First-principles data

According to optB86b-vdW, tetragonal Al4Ru2Ti3Sc3 (I4/mmm) (remark: doubtful: it includes the strain energy of another functional's geometry) has an energy of mixing from Sc3RuAl2 and Ti3RuAl2 in the P4/mmm structure of 20.39 meV/atom.